First-principles data

When a neutral Ge interstitial in BaGaGeH (P3m1) (36-atom cell, from the pure elements) is calculated with PET-OMAD-S (machine-learned potential), the energy of formation is 2.78 eV. We ran HSE on the (010) face of Fe2CoNi3 (Cmmm) (20.9 Å thin film) (remark: doubtful: it includes the strain energy of another functional's geometry) and found that its γ_surf is 2.33 J m-2. When the (110) surface of Fe3Pt2Ni (P4/mmm) (3.7 Å film) is calculated with GGA-PBEsol (remark: doubtful), the DOS spin polarization near EF is -55.67 %. When the (010) face of ScZrZn2 (Cmcm) (9.3 Å thin film) is calculated with BEEF-vdW (remark: doubtful: it includes the strain energy of another functional's geometry), the γ_surf is 1.51 J m-2. When Si substituting for Ga in InGaS3 (P61) (1 in 6) is calculated with r²SCAN, the substitutional energy is 1.37 eV. We ran TM on Mg8C8GeN15 (C2/m) (far pair) (remark: doubtful: it includes the strain energy of another functional's geometry) and found that its E(pair) − E(isolated defects) is -0.071 eV. When the Bi_Co defect (site 1 of 2) in tavorite-type LiCoSO4F (site fraction 1/4) is calculated with r2SCAN+rVV10, the net μ_spin per cell is 8 μ_B and the largest atomic spin magnetic moment is 2.452 μ_B. We ran DFT-LDA on Fe13Co3 (P4/mmm) and found that its total magnetic moment per atom is 2.26 Bohr magnetons per atom. We ran r²SCAN on a neutral Sc vacancy (site 2 of 2) in Sc3Pd12Sb (P4/mmm) (32-atom cell) and found that its avg. 1NN radial relaxation around the defect (+ outward, − inward) is -0.048 Å and its maximum atomic displacement in the host lattice is 0.285 Å. We ran r²SCAN on the (010) face of Be2ZnTe3 (Cc) (12.2 Å thin film) and found that its calculated smallest valence-to-conduction band gap at the same k-point is 2.567 eV. We ran r²SCAN on a neutral F vacancy (5-fold site) in CsF2 (I4/mmm) (30-atom cell) and found that its avg. 1NN radial relaxation around the defect (+ outward, − inward) is 0.168 Å and its maximum atomic displacement in the host lattice is 0.168 Å. When the (100) face of HfSnGe2O8 (Imm2) (9.8 Å thin film) is calculated with GGA-PBEsol, the γ_surf is 0.98 J m-2. When Mo-site vanadium in MoPO4 (Cmcm) (site fraction 1/8) is calculated with GGA-PBEsol (remark: not the ground state), the net μ_spin per cell is 22.97 μ_B and the largest atomic spin magnetic moment is 1.881 μ_B. We ran r2SCAN+rVV10 on the Co_Cu defect in Cu6GaO8 (I4/mmm) (site fraction 1/12) and found that its largest atomic spin magnetic moment is 1.289 μ_B. We ran WC on the (100) face of Mn3Al2B2 (Cmmm) (7.1 Å thin film) and found that its D(E) averaged from about 0.2 eV below to about 0.2 eV above EF is 0.604 states/eV per atom, its DOS spin polarization near EF is -2.62 % and its largest atomic spin magnetic moment is 3.812 μ_B. We ran SevenNet-l3i5 (machine-learned potential) on the (11-20) face of anti-CdCl2-type caesium oxide (12.4 Å thin film) and found that its γ_surf is 0.22 J m-2.